Calculated properties

Q: What does rev-vdW-DF2 give for the reaction Rh(acac)(cod)* → Rh(cyclo[CH2CH2CHCHCH2CHCHCH])(acac)* + H* on Rh(111) precovered with 5.7 NH per nm² (1.57 nm² cell, acac: acetylacetonate, cod: 1,5-cyclooctadiene) (remark: this method missed its lab check on clean surfaces' barriers; any barrier to entering the layer is left out)?
A: The E$_{TS}$ relative to the gas-phase reactant is 0.30 eV.

Task: estimate the RPBE//rev-vdW-DF2 result for the surface step Ru(acac)2(CO)$_2$* → Ru(CH$_3$C(O)CHC(CH$_2$)O)(acac)(CO)$_2$* + H* on a slab of Ru(10$\bar{1}$5) carrying 5.9 preadsorbed O atoms per nm² (1.69 nm² cell, acac: acetylacetonate) (remark: the layer rearranges into a higher form than its reference, and a lower one may exist; the search may have missed a lower arrangement of the layer).
Answer: E$_{TS}$ relative to the gas-phase reactant 3.02 eV

Q: What does r2SCAN+rVV10//rev-vdW-DF2 give for HCHO* → HCO* + H* on Mo(110) already carrying 2.7 × 10¹⁴ CH$_2$CHCH$_2$/cm² (A = 1.12 nm²) (remark: the same calculation in rev-vdW-DF2 missed its lab check on clean surfaces' barriers; any barrier to entering the layer is left out)?
A: The E$_{TS}$ relative to the gas-phase reactant is -2.00 eV.

Task: estimate the rev-vdW-DF2 result for the reaction Sc(Me-amd)Cp2* → Sc(Me-amd)(Cp)* + (Cp)* on Al/Sc-terminated Al3Sc(111) precovered with 3.4 C2H5 per nm² (2.03 nm² cell, Me-amd: N,N'-dimethylacetamidinate) (remark: this method missed its lab check on clean surfaces' barriers; any barrier to entering the layer is left out).
Answer: E$_{TS}$ relative to the gas-phase reactant 0.27 eV

Q: What does rev-vdW-DF2 give for the reaction SiHCl3* → SiCl3* + H* on Si-terminated PtSi(011) (axes b < a < c) precovered with 17.7 Pt per nm² (1.58 nm² cell) (remark: this method missed its lab check on clean surfaces' barriers; the saddle is mainly another motion than the bond's breaking)?
A: The E$_{TS}$ relative to the gas-phase reactant is -0.63 eV.

Task: estimate the rev-vdW-DF2 result for W(CH$_3$)$_6$* dissociation into W(CH$_2$)(CH$_3$)$_5$* and H* on the Si-terminated (112) surface of tetragonal WSi$_2$ with 6.4 preadsorbed Cl atoms per nm² (A = 1.24 nm²) (remark: this method missed its lab check on clean surfaces' barriers; the layer has a lower arrangement that the search missed; the surface itself rearranges; the layer rearranges into a higher form than its reference, and a lower one may exist; may include a further rebuilding of the surface; only an estimate, as no saddle converged).
Answer: E$_{TS}$ relative to the gas-phase reactant 0.61 eV

Q: What does rev-vdW-DF2 give for the reaction Ru(dmbd)(CO)3* → Ru(CH3C(CH2)C(CH2)CH2)(CO)3* + H* on Al-terminated RuAl(100) precovered with 22.3 Ru per nm² (1.61 nm² cell, dmbd: 2,3-dimethylbutadiene) (remark: this method missed its lab check on clean surfaces' barriers; the search may have missed a lower arrangement of the layer)?
A: The E$_{TS}$ relative to the gas-phase reactant is -5.16 eV.

Q: What does r2SCAN+rVV10//rev-vdW-DF2 give for the reaction AlF3* → AlF2* + F* on Al-terminated Al3Ta(110) precovered with 8.6 C per nm² (1.4 nm² cell) (remark: the same calculation in rev-vdW-DF2 missed its lab check on clean surfaces' barriers; the layer has a lower arrangement that the search missed; the surface itself rearranges; counts from the reactant's rearranged layer; the top may be too high, as its layer is in a higher form than the reactant's; may include a further rebuilding of the surface; any barrier to entering the layer is left out)?
A: The E$_{TS}$ relative to the gas-phase reactant is -2.94 eV.

Task: estimate the RPBE//rev-vdW-DF2 result for the reaction SiH2Cl2* → SiH2Cl* + Cl* on Si-terminated MnP-type RhSi(011) (axes b < a < c) precovered with 8.8 Cl per nm² (A = 1.58 nm²).
Answer: E$_{TS}$ relative to the gas-phase reactant 3.06 eV

Task: estimate the RPBE//rev-vdW-DF2 result for Si$_3$H$_8$* → SiH$_3$SiHSiH$_3$* + H* on the Si-terminated TaSi$_2$(10$\bar{1}$2) surface with 7.9 CH$_3$/nm² preadsorbed (A = 1.53 nm²) (remark: the layer has a lower arrangement that the search missed; the saddle has no imaginary mode on a rigid slab; the surface itself rearranges; counts from the reactant's rearranged layer; the top may be too high, as its layer is in a higher form than the reactant's; any barrier to entering the layer is left out; the saddle is mainly another motion than the bond's breaking; further bonds break past the saddle).
Answer: E$_{TS}$ relative to the gas-phase reactant 3.27 eV

Q: What does RPBE//rev-vdW-DF2 give for the reaction SiH3N(CH3)2* → N(CH3)2* + SiH3* on Ni-terminated δ-Ni2Si(100) (axes b < a < c) precovered with 2.9 PF3 per nm² (A = 1.05 nm²)?
A: The E$_{TS}$ relative to the gas-phase reactant is 0.46 eV and the E$_{TS}$(covered) − E$_{TS}$(clean), both relative to the gas phase is 0.55 eV.

Task: estimate the RPBE//rev-vdW-DF2 result for the reaction Cu(acac)2* → Cu(acac)* + acac* on Al-terminated θ-CuAl2(001) precovered with 3.8 CH3 per nm² (1.83 nm² cell, acac: acetylacetonate) (remark: the surface itself rearranges; the search may have missed a lower arrangement of the layer).
Answer: E$_{TS}$ relative to the gas-phase reactant -0.83 eV

Task: estimate the RPBE//rev-vdW-DF2 result for the decomposition of surface-bound SiCl$_4$ to surface-bound SiCl$_3$ and Cl on Si-terminated IrSi(011) (b < a < c) bearing an P precoverage of 10.2 per nm² (A = 1.57 nm²) (remark: DFT didn't follow the whole path).
Answer: E$_{TS}$ relative to the gas-phase reactant 1.37 eV

Q: What does r2SCAN+rVV10//rev-vdW-DF2 give for the reaction Ir(EtCp)(cod)* → Ir(cyclo[C(CHCH3)CHCHCHCH])(cod)* + H* on Ir(211) precovered with 1.1 (EtCp) per nm² (1.82 nm² cell, cod: 1,5-cyclooctadiene) (remark: the same calculation in rev-vdW-DF2 missed its lab check on clean surfaces' barriers; the layer rearranges into a higher form than its reference, and a lower one may exist; the search may have missed a lower arrangement of the layer; any barrier to entering the layer is left out)?
A: The E$_{TS}$ relative to the gas-phase reactant is -3.72 eV.

Q: What does RPBE//rev-vdW-DF2 give for the SiH$_2$I$_2$* → SiHI$_2$* + H* reaction on dmap-precovered (1.9 dmap/nm²) NiSi(111) with Ni/Si termination (1.54 nm² cell, dmap: 1-dimethylamino-2-propoxide) (remark: the layer has a lower arrangement that the search missed)?
A: The E$_{TS}$ relative to the gas-phase reactant is 0.30 eV.

Q: What does r2SCAN+rVV10//rev-vdW-DF2 give for chlorine transfer to the surface (AlCl3* → AlCl2* + Cl*) on Al-terminated Al3Ti(110) with an initial Al adatom density of 17.1 nm⁻² (in-plane cell area 1.4 nm²) (remark: the same calculation in rev-vdW-DF2 missed its lab check on clean surfaces' barriers)?
A: The E$_{TS}$ relative to the gas-phase reactant is -1.10 eV and the E$_{TS}$(covered) − E$_{TS}$(clean), both relative to the gas phase is 0.75 eV.